Simulation summary

crystal, symmetry, case, theory, electron affinity (EA) [eV]
IrF3, R-3c, "(11-20) surface, 12.4 Å film", r²SCAN+SOC, 6.1
AlGaN2, P3m1, "(11-20) surface, 4.7 Å film", WC, 3.8